- CaRu2GeAs (space group I4mm, #107), +1% biaxial strain in the (100) plane: r2SCAN calculated bandgap 0.00 eV
- Cs2FeGeTe4 (space group I-42m, #121): HSE06 calculated bandgap 1.37 eV